Calculated properties

Calculations on amorphous InGaZnO4 (quenching rate = 270 K/ps) with one O atom replaced by F (O site with Ga–O = 1.84 Å, Zn–O = 2.05, 2.18 Å and In–O = 2.14 Å before defect formation) with HSE06 (remark: a learned potential made the glass; not checked against measurements; one site in one model) yield a (+1/−1) defect level below the bottom of the conduction band of -0.79 eV.

With DD-PBE0 on HSE06 geometries, we obtain for the complex formed by carbon substituting for oxygen and carbon substituting for oxygen in alpha-quartz silicon(IV) oxide (space group P3_221) (charge -1, spin 1/2, about C1 symmetry, nucleus: C with 1 C at 1.48 Å and 2 Si at 1.80 to 1.82 Å, part of the defect, 1.48 Å from the atom with the most spin) a carbon-13 contact hyperfine coupling of 32.3 MHz, a dipolar ¹³C hyperfine coupling constant T (A∥ = a_iso + 2T) of 33.6 MHz and a site spin magnetisation (Voronoi-cell integration) of 0.375 electrons.